Ba2AuSb3 in Fmmm, Sb-121 Mossbauer data
functional: r2SCAN+rVV10
mean isomer shift δ with respect to InSb: -0.64 mm/s

wolframite-type MgWO4 in P2/c
functional: r2SCAN meta-GGA
C46: -25.0 GPa